First-principles data

InGaZnO4 (amorphous), Zn atom (bonded to 4 O; to 5 O without the defect; 2.67 Å from the defect) at an O vacancy (charge 0; the missing O was bonded to 2 Ga and 1 Zn; nearest metals Ga at 2.3 Å, Zn at 2.7 Å, Ga at 3.1 Å, Ga at 3.2 Å and Zn at 3.5 Å) by HSE06 on r2SCAN geometries (remark: such values missed their lab check; a learned potential made the glass; includes a lasting rearrangement of the glass) -> C_Q (e²qQ/h) of ⁶⁷Zn -27.4 MHz
amorphous In-Ga-Zn oxide (In:Ga:Zn = 1:1:4), Zn atom (bonded to 4 O; 3.37 Å from the defect) at an O vacancy holding one H (charge +1; as H on metal; the missing O was bonded to 1 Ga and 3 Zn; nearest metals Ga at 1.7 Å, Zn at 1.9 Å, Zn at 2.5 Å, Zn at 2.6 Å and Zn at 3.2 Å) by r²SCAN (remark: such values missed their lab check; a learned potential made the glass; includes a lasting rearrangement of the glass; the sign means little, as η is near 1) -> C_Q (e²qQ/h) of ⁶⁷Zn -15.6 MHz, EFG asymmetry parameter η 0.93
amorphous In-Ga-Zn oxide (In:Ga:Zn = 1:3:6), Zn atom (bonded to 4 O; 3.87 Å from the defect) at an O vacancy holding two H (charge +2; as one H on metal and a hydroxyl; the missing O was bonded to 1 Ga and 3 Zn; nearest metals Ga at 1.7 Å, Zn at 2.0 Å, Zn at 2.1 Å, Zn at 2.4 Å and Ga at 3.3 Å) by r²SCAN (remark: such values missed their lab check; a learned potential made the glass; includes a lasting rearrangement of the glass) -> C_Q (e²qQ/h) of ⁶⁷Zn -25.7 MHz, EFG asymmetry parameter η 0.84
amorphous In-Ga-Zn oxide (In:Ga:Zn = 1:1:2), Zn atom (bonded to 4 O at 1.85 to 2.38 Å), defect-free, quenched sample 5 by HSE06 on r2SCAN geometries (remark: such values missed their lab check; a learned potential made the glass) -> C_Q (e²qQ/h) of ⁶⁷Zn -42.4 MHz